Computed values

r²SCAN gives H at an interstitial site in amorphous In-Ge oxide (In:Ge = 5:1 at. ratio) (q = -1, hydroxyl site: O coordinated by In (2.22 Å), In (2.27 Å), In (2.32 Å), next O 1.55 Å away from H) (remark: a learned potential made the glass; this method's wavenumbers just missed their lab check) a harmonic O-H stretch wavenumber of 2902 cm-1, a O-H bond length of 1.005 Å and a Bader charge of H of 0.62 e.